DFT results

HSE06 on r²SCAN geometries run on amorphous oxide with a metal composition of In:Ga:Zn = 1:1:2, Ga atom (neighbours O at 1.83, 1.83, 1.86 and 1.88 Å; nearest metal In at 3.18 Å; 7.27 Å from the defect) at an O vacancy (charge +1; the missing O was bonded to 2 Ga and 1 Zn; nearest metals Ga at 1.9 Å, Zn at 2.3 Å, Ga at 2.4 Å, Zn at 3.1 Å and Ga at 3.5 Å) (remark: a learned potential made the glass; this form is never the stable one in HSE06) finished: s-channel spin population in the atom's projector augmented-wave sphere = 0.006 electrons, atomic p spin population (PAW sphere) = 0.008 electrons, d-projected spin population within the atomic PAW sphere = 0.001 electrons
PBEsol on r²SCAN geometries run on interstitial Ta solute atom in hydrogen-containing amorphous silicon nitride (SiN:H, 20% H), q = +3, midgap Fermi level, mean over the most stable site in each supercell (remark: not checked against measurements; the glass is a bond-switching model; the glass settled further in some cells; this method may prefer other sites) finished: incorporation energy with respect to bulk Ta = 4.63 eV, incorporation energy relative to an isolated Ta atom = -4.30 eV
r²SCAN+rVV10 run on a single Ga adatom on Fe(100) (remark: this method missed its lab check on metal adatoms) finished: ΔE_ads from the free atom (negative = exothermic) = -3.710 eV
r²SCAN+rVV10//rev-vdW-DF2 run on the reaction Hf(N(CH3)2)3(Cp)* → Hf(N(CH3)2)2(Cp)* + N(CH3)2* on Si-terminated HfSi(210) (axes b < c < a) (remark: this method puts whole depositions too far uphill) finished: reaction energy at infinite separation of the adsorbed species = -1.56 eV